- rutile (titania), Pt-for-Ti substitution, charge +1, spin 1/2, about C1 symmetry, nucleus: O with 3 Ti at 1.93 to 1.99 Å, 2.76 Å from the atom with the most spin, mean of 2 alike: HSE06 hybrid DFT p-orbital spin population in the atom's PAW sphere 0.015 electrons
- monoclinic HfO2 in P21/c, Os on Hf's site, charge 0, spin 1, about C1 symmetry, nucleus: O with 1 Os at 2.01 Å and 2 Hf at 2.11 to 2.16 Å, 2.01 Å from the atom with the most spin: HSE06 hybrid DFT p-orbital spin population in the atom's PAW sphere 0.053 electrons
- HfSiO4 in I41/amd, P on Si's site next to Si on Hf's site, charge 0, spin 1/2, about C1 symmetry, nucleus: O with 1 Si at 1.59 Å and 1 Hf at 2.09 Å, 2.69 Å from the atom with the most spin: HSE06 hybrid DFT p-orbital spin population in the atom's PAW sphere 0.023 electrons
- wurtzite zinc(II) oxide in P6$_3$mc, Li-for-Zn substitution complexed with a Zn-site vacancy, charge -1, spin 1, about C1 symmetry, nucleus: O with 2 Zn at 1.97 Å and 1 Li at 1.99 Å, with the most spin: HSE06 hybrid DFT p-orbital spin population in the atom's PAW sphere 0.714 electrons
- h-boron nitride in P6$_3$/mmc, N antisite on the B site complexed with a N antisite on the B site, at the measured lattice, charge -1, spin 1/2, about C1 symmetry, nucleus: N with 1 N at 1.40 Å and 1 B at 1.41 Å, 2.21 Å from the atom with the most spin: HSE06 hybrid DFT (remark: a lower, rearranged state exists) p-orbital spin population in the atom's PAW sphere 0.154 electrons
- magnesia in Fm$\bar{3}$m, B-for-Mg substitution complexed with a Ti-for-Mg substitution, charge 0, spin 3/2, about C1 symmetry, nucleus: O with 1 B at 1.51 Å, 4 Mg at 2.03 to 2.43 Å and 1 Ti at 2.26 Å, 2.26 Å from the atom with the most spin: HSE06 hybrid DFT (remark: a state with opposed spins is lower; the ground state is unsure) p-orbital spin population in the atom's PAW sphere 0.027 electrons
- hexagonal La2O3 in P-3m1, Cr on La's site, charge -2, spin 5/2, about C1 symmetry, nucleus: O with 5 La at 2.42 to 2.80 Å, 3.0 Å from the atom with the most spin: HSE06 hybrid DFT (remark: this charge is never the stable one; the ground state is unsure) p-orbital spin population in the atom's PAW sphere 0.028 electrons
- α-Al2O3 in R-3c, Hf on Al's site next to N on O's site, charge +1, spin 1/2, about C1 symmetry, nucleus: O with 4 Al at 1.86 to 1.98 Å, 2.66 Å from the atom with the most spin: HSE06 hybrid DFT p-orbital spin population in the atom's PAW sphere 0.016 electrons
- ZrSiO4 in I41/amd, La on Zr's site next to interstitial H, charge +2, spin 1, about C1 symmetry, nucleus: O with 1 Si at 1.66 Å and 2 Zr at 2.23 to 2.31 Å, 7.93 Å from the atom with the most spin: HSE06 hybrid DFT (remark: the defect's images may have set the spin's place) p-orbital spin population in the atom's PAW sphere 0.346 electrons
- wurtzite aluminium nitride in P6$_3$mc, Hf-for-Al substitution complexed with a N-site vacancy, charge +1, spin 1/2, about Cs symmetry, nucleus: N with 4 Al at 1.87 to 1.90 Å, 3.61 Å from the atom with the most spin, mean of 2 alike: HSE06 hybrid DFT p-orbital spin population in the atom's PAW sphere 0.036 electrons
- wurtzite GaN in P63mc, Ca on Ga's site next to Li on Ga's site, charge -2, spin 1/2, about Cs symmetry, nucleus: N with 4 Ga at 1.93 to 1.97 Å, 2.91 Å from the atom with the most spin, mean of 2 alike: HSE06 hybrid DFT p-orbital spin population in the atom's PAW sphere 0.022 electrons
- low quartz (silicon dioxide), Al-for-Si substitution complexed with Li at an interstitial site, charge +1, spin 1/2, about C1 symmetry, nucleus: O with 1 Si at 1.69 Å and 1 Al at 1.82 Å, with the most spin: HSE06 hybrid DFT (remark: HSE06, which gave the structure, may spread the hole too far) p-orbital spin population in the atom's PAW sphere 0.620 electrons
- beta-trisilicon tetranitride, Hf-for-Si substitution complexed with a Mg-for-Si substitution, charge -1, spin 1/2, about Cs symmetry, nucleus: N with 3 Si at 1.72 to 1.74 Å, 2.73 Å from the atom with the most spin, mean of 2 alike: HSE06 hybrid DFT p-orbital spin population in the atom's PAW sphere 0.014 electrons
- ordered Hf$_{0.5}$Zr$_{0.5}$O$_2$ in Pc, C-for-O substitution complexed with a La-for-Hf substitution, polar orthorhombic phase, Hf and Zr in alternate (001) planes, charge 0, spin 1/2, on the O site with 2 Hf and 2 Zr at a mean 2.19 Å, about C1 symmetry, nucleus: O with 1 C at 1.40 Å, 1 Hf at 2.30 Å and 2 Zr at 2.30 Å, 1.4 Å from the atom with the most spin: HSE06 hybrid DFT (remark: this charge is never the stable one) p-orbital spin population in the atom's PAW sphere 0.100 electrons
- tetragonal strontium titanium oxide, Ni-for-Ti substitution, charge -1, spin 1/2, about C1 symmetry, nucleus: O with 1 Ti at 1.91 Å, 1 Ni at 1.94 Å and 4 Sr at 2.66 to 2.79 Å, 1.94 Å from the atom with the most spin: HSE06 hybrid DFT (remark: some of the distortion may be the host's own) p-orbital spin population in the atom's PAW sphere -0.013 electrons
- monoclinic zirconium oxide, Mg-for-Zr substitution complexed with a Ta-for-Zr substitution, charge 0, spin 1/2, about C1 symmetry, nucleus: O with 3 Zr at 2.06 to 2.22 Å, 2.64 Å from the atom with the most spin: HSE06 hybrid DFT (remark: this charge is never the stable one) p-orbital spin population in the atom's PAW sphere 0.055 electrons
- indium gallium zinc oxide in P2/m, Au-for-Ga substitution, Ga and Zn ordered in rows, charge -1, spin 1/2, about Cs symmetry, nucleus: O with 1 Au at 2.07 Å and 3 In at 2.17 to 2.21 Å, 2.07 Å from the atom with the most spin: HSE06 hybrid DFT p-orbital spin population in the atom's PAW sphere 0.061 electrons
- rutile germanium oxide in P4$_2$/mnm, Pd-for-Ge substitution, charge -1, spin 1/2, about C2h symmetry, nucleus: O with 2 Ge at 1.80 Å and 1 Pd at 2.08 Å, 2.08 Å from the atom with the most spin, mean of 2 alike: HSE06 hybrid DFT p-orbital spin population in the atom's PAW sphere 0.080 electrons